First-principles data

LDA predicts that zinc titanium tungsten oxide (ZnTiWO6) (space group Cm) (+2% [100] uniaxial strain, lateral dimensions fixed) has an average nearest-neighbor distance of 1.827 Å, a shortest O–neighbor distance in the first coordination shell of 1.753 Å and a longest O bond length in the first coordination shell of 2.158 Å. PBE gives scandium indium nitride (Sc3InN4) (space group R-3m) (+3.6% [1-100] uniaxial strain, lateral dimensions fixed) an average nearest-neighbor distance of 2.282 Å, a shortest N–neighbor distance in the first coordination shell of 2.266 Å and a longest N bond length in the first coordination shell of 2.383 Å. PBEsol predicts that palmierite-type strontium orthovanadate (+2.4% [0001] uniaxial strain, lateral dimensions fixed) has an average nearest-neighbor distance of 1.898 Å, a shortest V–neighbor distance in the first coordination shell of 1.705 Å and a longest V bond length in the first coordination shell of 1.719 Å. PBEsol gives AgInSe2 (silver indium selenide) (space group R-3m) (+2.4% [1-100] uniaxial strain, lateral dimensions fixed) an average nearest-neighbor distance of 2.796 Å, a shortest In–neighbor distance in the first coordination shell of 2.807 Å and a longest In bond length in the first coordination shell of 2.822 Å. PBEsol gives a sheet of VPBr (+1% biaxial strain in its plane) an average nearest-neighbor distance of 2.419 Å, a height difference Δz between the highest and lowest atoms of 3.093 Å, a shortest P–neighbor distance in the first coordination shell of 2.339 Å and a longest P bond length in the first coordination shell of 2.339 Å. PBEsol gives cadmium zinc telluride (CdZnTe2) (space group R3m) (shear strain of +3.38% between the [1-100] and [11-20] directions) an average nearest-neighbor distance of 2.672 Å, a shortest Zn–neighbor distance in the first coordination shell of 2.626 Å and a longest Zn bond length in the first coordination shell of 2.697 Å. PBE predicts that the Y-V-Zr compound YVZr2 (space group P3m1) (with the lattice vectors of YHfZr2) has an average nearest-neighbor distance of 3.029 Å and an average nearest-neighbor distance at the 12-coordinate V site of 3.107 Å. PBEsol gives CdZn4S4Se (space group R3m) (+1.5% biaxial strain in the (0001) plane, other dimensions held) an average nearest-neighbor distance of 2.368 Å, a shortest S–neighbor distance in the first coordination shell of 2.326 Å and a longest S bond length in the first coordination shell of 2.532 Å. PBE predicts that HfSiC2 (space group P3m1) (on the lattice of TiSiC2) has an average nearest-neighbor distance of 1.927 Å and an average nearest-neighbor distance at the 4-coordinate Hf site of 2.057 Å. PBEsol predicts that In3O4Cl (space group P4/mmm) (on the lattice of Y3O4Cl) has an average nearest-neighbor distance of 2.305 Å and an average distance from the In site to its first coordination shell of 2.218 Å. PBEsol predicts that tantalum niobium vanadium carbide (TaNb3V2C3) (space group Cm) (shear strain of +2.25% between the [001] and [010] directions) has an average nearest-neighbor distance of 2.083 Å, a shortest Nb–neighbor distance in the first coordination shell of 2.131 Å and a longest Nb bond length in the first coordination shell of 2.215 Å. PBE gives hafnium tungsten carbide (HfWC2) (space group P4/mmm) (with the lattice vectors of HfTiC2) an average nearest-neighbor distance of 2.250 Å and an average nearest-neighbor distance at the 6-coordinate W site of 2.255 Å. PBE gives Ni7Al2Ga2 (space group P-6m2) (-3% biaxial strain in the (0001) plane, other dimensions held) an average nearest-neighbor distance of 2.342 Å, a shortest Ni–neighbor distance in the first coordination shell of 2.245 Å and a longest Ni bond length in the first coordination shell of 2.675 Å. r2SCAN predicts that YSc4InN6 (space group Cm) (-4.5% uniaxial strain along [010], other dimensions held) has an average nearest-neighbor distance of 2.200 Å, a shortest N–neighbor distance in the first coordination shell of 2.178 Å and a longest N bond length in the first coordination shell of 2.462 Å. PBEsol gives SnSiO4 (space group P2) (+1.5% [010] uniaxial strain, lateral dimensions fixed) an average nearest-neighbor distance of 1.716 Å, a shortest Sn–neighbor distance in the first coordination shell of 1.929 Å and a longest Sn bond length in the first coordination shell of 1.951 Å. r2SCAN predicts that HfSnTe2Se2 (space group C2) (+1.5% [100] uniaxial strain, lateral dimensions fixed) has an average nearest-neighbor distance of 2.601 Å, a shortest Hf–neighbor distance in the first coordination shell of 2.510 Å and a longest Hf bond length in the first coordination shell of 2.748 Å. PBE+D3(BJ) predicts that ScTaSb2Cl2 (space group P2/m) (on the lattice of ScTaBi2Cl2) has an average nearest-neighbor distance of 2.635 Å and an average nearest-neighbor distance at the 5-coordinate Sb site of 3.029 Å. PBEsol predicts that the Sc-In compound Sc2In (space group P63/mmc) (with the lattice vectors of Y2In) has an average nearest-neighbor distance of 3.153 Å and an average distance from the Sc site to its first coordination shell of 3.412 Å. PBEsol predicts that ruthenium tungsten oxide (RuWO5) (space group Amm2) (shear strain of +1.12% between the [010] and [001] directions) has an average nearest-neighbor distance of 1.879 Å, a shortest Ru–neighbor distance in the first coordination shell of 1.869 Å and a longest Ru bond length in the first coordination shell of 2.103 Å. PBEsol predicts that silver bismuth oxide (AgBiO2) (space group C2/m) (+2.4% [001] uniaxial strain, lateral dimensions fixed) has an average nearest-neighbor distance of 2.068 Å, a shortest Ag–neighbor distance in the first coordination shell of 2.025 Å and a longest Ag bond length in the first coordination shell of 2.042 Å. r2SCAN gives titanium aluminum carbide (Ti3Al3C5) (space group P63/mmc) (with the lattice vectors of Hf3Al3C5) an average nearest-neighbor distance of 2.116 Å and an average nearest-neighbor distance at the 6-coordinate Ti site of 2.327 Å. PBEsol predicts that Si7C (space group P-43m) (shear strain of +3.6% between the [110] and [001] directions) has an average nearest-neighbor distance of 2.114 Å, a shortest C–neighbor distance in the first coordination shell of 1.986 Å and a longest C bond length in the first coordination shell of 2.017 Å. PBEsol predicts that a nanosheet of TlGaSeTe has an average nearest-neighbor distance of 2.655 Å, a height difference Δz between the highest and lowest atoms of 5.220 Å, a unit-cell parameter a of 4.075 Å and an average nearest-neighbor distance at the 4-coordinate Tl site of 2.683 Å. PBEsol predicts that a nanosheet of WSSe (+1.6% in-plane biaxial strain) has an average nearest-neighbor distance of 2.454 Å, a height difference Δz between the highest and lowest atoms of 3.205 Å, a shortest S–neighbor distance in the first coordination shell of 2.416 Å and a longest S bond length in the first coordination shell of 2.416 Å.